* Ta<sub>2</sub>MoPd (space group P4/mmm), vanadium on the Mo site, substitution level 1/8: r2SCAN substitution energy E<sub>sub</sub> 0.3 eV
* Ru2Si (space group Pnma), Li substituting for Si, 1 in 8: HSE06 substitution energy E<sub>sub</sub> 3.2 eV
* Ca3Ni2Ga3 (space group P21/m), Hf substituting for Ca (9-fold site), 1 in 12: r²SCAN+SOC (remark: doubtful: it includes the strain energy of another functional's geometry) substitution energy E<sub>sub</sub> 0.2 eV
* NbIr (space group P4/mmm), Cd substituting for Nb, 1 in 16: SevenNet-0 (machine-learned potential) substitution energy E<sub>sub</sub> 1.0 eV